Task: estimate the PBEsol result for Cr4WSc [F-43m].
Answer: density of states within about 0.4 eV of the Fermi energy 0.746 states/eV per atom

Q: What does AM05 give for Ga substituting for Ir in Nb3Ir [Pm-3n] (25% Ga)?
A: The density of states within about 0.4 eV of the Fermi energy is 0.878 states/eV per atom.